Computed values

3C-SiC (F-43m), substitutional Be on the Si site, total magnetization (μB): 1 for q = -1, 0 for q = -2 by DFT-HSE06 (remark: such barriers missed their lab check, and real ones can be far lower) => classical electron-capture energy barrier from the crossing of the configuration-coordinate curves, initial charge -1 0.02 eV, electron capture barrier from Marcus theory (initial charge state -1) 0.05 eV, hole capture barrier from Marcus theory (initial charge state -2) 0.13 eV